ZnSiSe3 in #8 (1.5 GPa) was studied in LDA, where its calculated lowest direct band-gap energy E_dir equals 0.356 eV.
ordered Sc0.5Ga0.5N in #156 (in the unit cell of AlGaN2) was studied in GW (G₀W₀@PBE), where its calculated lowest direct band-gap energy E_dir equals 4.391 eV.
GaAl2As3 in #156 was studied in LDA, where its calculated lowest direct band-gap energy E_dir equals 1.118 eV.
PbMg2SeTe2 in #44 was studied in PBE, where its calculated lowest direct band-gap energy E_dir equals 1.670 eV.